At the r2SCAN level, Ca₅Pt₄Au (P4/mmm, #123) shows a D(EF) with spin-orbit interaction of 0.21 per eV per atom. According to r²SCAN+rVV10, Ba₃As₂P (P6̄2m, #189) has an elastic stiffness constant C11 of 60.0 GPa, an elastic stiffness constant C12 of 30.1 GPa, an elastic stiffness constant C13 of 27.4 GPa, an elastic stiffness constant C33 of 61.7 GPa and an elastic stiffness constant C44 of 24.9 GPa. According to r2SCAN, La2RuN3 (Immm) has a maximum sphere-projected spin moment of 0.99 μB. At the r2SCAN level, Hf₂Zr (I4/mmm, #139) shows a ΔHf of 0.08 eV per atom. According to r2SCAN, CuCoMn₄S₈ (F4̄3m, #216) has an average Bader volume per Cu atom of 13.3 Å3, an average Bader volume per Co atom of 12.7 Å3, an average Bader volume per Mn atom of 9.7 Å3 and an average Bader volume per S atom of 22.2 Å3. According to r2SCAN, AgSnIrS₃ (Cmcm, #63) has an interband imaginary permittivity ε″ at 3 eV of 9.3 and an interband imaginary permittivity ε″ at 5 eV of 8.7. According to r²SCAN+rVV10, AlSiS₃ (P3̄1m, #162) has a splitting of the top two valence bands of 0.68 eV. According to r²SCAN+rVV10, Cs₂MnPu₂Se₆ (C2/m, #12) has an E_hull of 69 meV atom⁻¹, a cohesive energy of 4.08 eV per atom and a mass density of 5.85 g/cm^3.